Computed values

formula & symmetry & case & method & energy of formation [eV] \\
\hline
Mn3AlB4 & Pmmm & neutral B vacancy (3-fold site), 32-atom cell, from the pure elements & GGA-PBEsol & 0.6 \\
LuF3 & Pm-3m & neutral H interstitial, 32-atom cell, Lu-rich & GGA-PBEsol & 2.3 \\